{"formula": "(110) inverse Heusler Fe2CoSi surface", "sg": "F-43m, #216", "case": "7.8 Å slab", "xc": "DFT (PBEsol)", "largest spin moment on one atom [μB]": 2.736}
{"formula": "HoCo2Si2", "sg": "I4/mmm, #139", "xc": "DFT (PBEsol)", "largest spin moment on one atom [μB]": 3.695}
{"formula": "RbRuF6", "sg": "R-3m, #166", "xc": "r2SCAN meta-GGA", "largest spin moment on one atom [μB]": 1.839}
{"formula": "(010) Y6CoBr10 surface", "sg": "P-1, #2", "case": "8.0 Å slab", "xc": "HISS", "largest spin moment on one atom [μB]": 1.347}
{"formula": "Nd2Pt2O7", "sg": "Fd-3m", "xc": "r2SCAN meta-GGA", "largest spin moment on one atom [μB]": 2.678}
{"formula": "LuVNO", "sg": "P4/mmm", "xc": "MS-PBEl", "largest spin moment on one atom [μB]": 2.393}
{"formula": "Ni5O8", "sg": "C2/m", "case": "(100) surface, 13.5 Å film", "xc": "vdW-DF2", "remark": "not the ground state", "largest spin moment on one atom [μB]": 1.405}
{"formula": "(010) CuMnBiSe3 surface", "sg": "P2_1/m, #11", "case": "7.8 Å slab", "xc": "HSE06 hybrid DFT", "remark": "not the ground state", "largest spin moment on one atom [μB]": 4.514}